Crystal	Space group	System	Theory	Remark	Result
cyclo[CH(SiCl3)CHCHCHCH](a) → cyclo[CH(SiCl2)CHCHCHCH](a) + Cl(a) step on a CoSi2(111) slab with Si termination	-	-	rev-vdW-DF2	not checked against measurements	ΔE of reaction with adsorbates at infinite separation -0.72 eV
BaTaSe3	P63/mmc	r2SCAN structure	LAK	without dispersion, so weakly bound layers or chains may lie too far apart	ρλ along the a axis at constant λ 93.5 ×10⁻¹⁶ Ω m²; ρ₀λ product along c (constant mean free path approximation) 27.6 ×10⁻¹⁶ Ω m²; ρ×λ figure of merit (constant mean free path, from the isotropic average of the conductivity tensor) 52.1 ×10⁻¹⁶ Ω m²
amorphous multicomponent oxide with In, Ga and Zn cations in a mole ratio of 1:1:4	-	O atom (bonded to 1 Ga and 2 Zn; to 1 In, 1 Ga and 2 Zn without the defect; 2.75 Å from the defect) at an O vacancy (charge 0; the missing O was bonded to 2 In and 2 Zn; nearest metals In at 1.8 Å, In at 2.2 Å, Zn at 2.4 Å, Zn at 3.0 Å and Zn at 3.4 Å)	DFT (r2SCAN)	such values missed their lab check; a learned potential made the glass; it may ionize in a larger cell; the sign means little, as η is near 1	¹⁷O quadrupolar coupling constant C_Q 3.53 MHz; EFG asymmetry parameter η 0.91
single-layer GeS with the SnS-type structure	-	at -2% strain along the armchair axis with the other axis held, in a form with the cell's two metals shifted opposite ways, on the polar form's lattice	r2SCAN+rVV10	not checked against measurements	E − E_polar 244.35 meV per 4-atom cell
gas-phase dissociative electron attachment e⁻ + 1,3,5-C6H3F3 → C6H3F2⁻ (SMILES Fc1c[c]cc(F)c1) + F	-	parent molecule: 1,3,5-trifluorobenzene	B2GP-PLYP-D3(BJ)//ωB97X-D3(BJ)	not checked against measurements	0 K thermochemical limit for the reaction 3.75 eV
wurtzite ZnO with Na on 4.17% of the cation sites and Y on 4.17% of the cation sites	-	stress-free, one quasi-random Zn44Na2Y2O48 cell	DFT (PBEsol)	not checked against measurements	stiffened longitudinal acoustic velocity along c 6.05 km s⁻¹
F-precovered Ir(111) (13.6 × 10¹⁴ F cm⁻²): N2* → 2 N*	-	simulation cell of 1.03 nm² in the surface plane	rev-vdW-DF2	not checked against measurements	ΔE of reaction with adsorbates at infinite separation 2.65 eV
I + Re system (two neutral atoms in free space)	-	lowest electronic state found, relative to the separated-atom limit	scalar-relativistic MP2	not checked against measurements	V(r = 0.5 Å) 4244.9 eV; V(r = 0.6 Å) 2346.4 eV; V(r = 0.7 Å) 1353.1 eV; V(r = 0.8 Å) 805.0 eV; V(r = 0.9 Å) 500.3 eV; V(r = 1 Å) 320.8 eV
Be + Cd system (two neutral atoms in free space)	-	lowest electronic state found, relative to the separated-atom limit	scalar-relativistic r2SCAN	not checked against measurements	V(r = 1.5 Å) 6.118 eV; V(r = 1.6 Å) 4.337 eV; V(r = 1.8 Å) 2.229 eV; V(r = 2 Å) 0.967 eV; V(r = 2.2 Å) 0.314 eV; V(r = 2.4 Å) 0.006 eV
free-standing (110) slab of polar orthorhombic (Pca21) HfO2 with 8 cation layers	-	polar axis ∥ c, double-sided H2O adsorption at 1 per 36 Å² per face	LDA on r2SCAN+rVV10 geometries	not checked against measurements; sensitive to the arrangement of H	magnitude of the vacuum-level step across the film 0.01 eV
amorphous InGaZnO4 quenched at 3 K/ps	-	O atom (bonded to 1 In and 3 Zn; 2.63 Å from the defect) at an O vacancy holding two H (charge 0; as two H on metals; the missing O was bonded to 3 Ga; nearest metals Ga at 1.6 Å, Ga at 2.1 Å, Ga at 2.8 Å, Ga at 2.9 Å and Zn at 3.3 Å)	DFT (r2SCAN)	such values missed their lab check; a learned potential made the glass; includes a lasting rearrangement of the glass	¹⁷O quadrupolar coupling constant C_Q -1.53 MHz; EFG asymmetry parameter η 0.71
CuBe	Pm-3m	-	DFT (r2SCAN)	not checked against measurements	squared Drude plasma energy 94.6 eV²